DFT results

formula	space group	method	formation energy per atom [eV/atom]	measured
Cu1 Mg6 Ni11 O18	P1	r²SCAN+U	-1.81	-
ordered Cs$_{0.5}$Li$_{0.5}$I	Cmc2$_{1}$	r²SCAN+rVV10	-1.58	-
Bi2 Ir1	Pa$\bar{3}$	r²SCAN	0.06	-
ordered ScTe$_{0.5}$S$_{0.5}$	R$\bar{3}$m	r²SCAN	-1.71	-
B3 Co3 Ga2	Cmcm	r²SCAN	-0.16	-
V3GaC2	P63/mmc	r²SCAN	-0.60	-
La4 N4 O1 Y1	C2/m	GGA-PBEsol	-1.82	-
keatite SiO$_{2}$	-	r²SCAN	-3.01	SiO2 (α): formation enthalpy -910.7 kJ/mol (single crystal, 298.15 K, calorimetry)